DFT results

Q: What does r2SCAN+rVV10 give for C7H9FN2O2 (P-1)?
A: The energy offset between the first and second valence bands is 0.00 eV.